{"formula": "Fe2PtNi5", "sg": "#160", "xc": "SevenNet-0 (machine-learned potential)", "bulk modulus [GPa]": 223}
{"formula": "Sr2TiRuO6", "sg": "#225", "xc": "SevenNet-0 (machine-learned potential)", "bulk modulus [GPa]": 156}